Calculated properties

A free-standing 1.12 nm thick (101) film of CuAl2 in I4/mcm (18 atomic layers, both faces Al-terminated and cut 0.34 Å above the next Cu layer, with 4.3 Cl atoms/nm² adsorbed in an ordered layer on the top face, 300 K, current along [010]) was studied in PBEsol on rescaled r2SCAN geometries (remark: not checked against measurements; for the clean film: partly reconstructed from the ideal cut), where its fraction of the adsorbate-free film's ballistic conductance along the same lattice direction equals 0.784.